Simulation summary

Compound & Case & Method & Remark & Bond length r(Si–Si) in the reaction product (shorter of two bonds created) [Å] & Bond length r(Si–Si) in the reaction product (longer of two bonds created) [Å] \\
\hline
clean Si(001)-(2×1) surface & reaction SiHCl(g) → SiHCl* (addition to dangling bonds; the Si atom bridges the two sites) at neighbouring atoms of two dimers in one row (bare Si and bare Si), 2.36 nm² cell & r2SCAN+rVV10 & a state with two lone dangling bonds may have a lower, spin-polarized form & 2.39 & 2.40 \\